According to DFT (PBEsol), CdHgSeTe (space group P3m1, #156) (remark: doubtful: it includes the strain energy of another functional's geometry) has an E_form of -0.28 eV/atom.
At the DFT (PBEsol) level, Ag4SeTe (space group Pc) shows an E_form of -0.03 eV/atom.
According to PET-MAD-S 1.6+D3(BJ) (machine-learned potential), a free-standing 2D crystal of CaCdI4 (calcium cadmium iodide) (space group P2/m, #10) (1L nanosheet) has an E_form of -1.47 eV/atom.
According to PBE+SOC, a free-standing 2D crystal of BiSc3Se2TeS3 (remark: doubtful: it includes the strain energy of another functional's geometry) has an E_form of -1.31 eV/atom.
According to PET-OMat-S+D3(BJ) (machine-learned potential), a free-standing 2D crystal of rhombohedral dibismuth tritelluride (1L nanosheet) has an E_form of -0.14 eV/atom.
At the DFT (PBE) level, IrPtSi2 (iridium platinum silicide) (space group P2_1/m, #11) shows an E_form of -0.74 eV/atom.
According to DFT (PBE), ScInGaN3 (scandium indium gallium nitride) (space group P3m1, #156) (remark: doubtful: it includes the strain energy of another functional's geometry) has an E_form of -0.52 eV/atom.
At the DFT (PBEsol) level, marcasite-type ruthenium diarsenide (space group Pnnm, #58) shows an E_form of -0.42 eV/atom.
According to PET-OMAD-S (machine-learned potential), Be2Pb2As3P (space group R3m) has an E_form of 0.10 eV/atom.
According to WC, ditantalum pentoxide (space group Cm, #8) (remark: doubtful: it includes the strain energy of another functional's geometry) has an E_form of -2.84 eV/atom. In the lab, Ta2O5 (phase not stated) shows a formation enthalpy of -2048 kJ/mol (298 K).
At the PBE+D3 level, Li4Cd2SiGeO8 (space group C2, #5) shows an E_form of -2.00 eV/atom.
At the DFT-LDA level, HfTa3Se7O (space group Pmm2, #25) (remark: doubtful: it includes the strain energy of another functional's geometry) shows an E_form of -0.97 eV/atom.
According to PET-OMAD-S+D3(BJ) (machine-learned potential), a free-standing 2D crystal of ordered AlSe0.5S0.5 (space group P-3m1, #164) (1L nanosheet) has an E_form of -0.66 eV/atom.
According to MACE-MPA-0 (machine-learned potential), ordered Sc0.5In0.5N (space group R-3m, #166) has an E_form of -0.82 eV/atom.
At the SevenNet-l3i5 (machine-learned potential) level, MgCd2O3 (magnesium cadmium oxide) (space group Cm, #8) shows an E_form of -1.52 eV/atom.
At the SCAN level, Au2In2SnSb (gold indium tin antimonide) (space group Amm2, #38) (remark: doubtful: it includes the strain energy of another functional's geometry) shows an E_form of -0.23 eV/atom.